Simulation summary

As dangling bond (backed by two Ga and one In) with S in place of the As near the interface of Al2O3 on In0.5Ga0.5As(110), depth 0.6 Å in In₀.₅Ga₀.₅As from interface 1, upper In₀.₅Ga₀.₅As(110)/Al₂O₃ interface; DFT (r2SCAN) (remark: one site in one model; one charge is only metastable; the carrier is trapped on other atoms nearby; the same calculation in HSE06 missed its lab check); transition level above valence band of In0.5Ga0.5As (+1/0): -0.36 eV